{"compound": "isolated Bi adatom at a close-packed step edge of Nb(110)", "method": "GGA-PBEsol", "distance to the nearest Nb atom (at the step's foot) [Å]": 2.92, "Bader charge (at the step's foot) [e]": -0.57, "magnitude of its Hirshfeld spin moment (at the step's foot) [μB]": 0.00}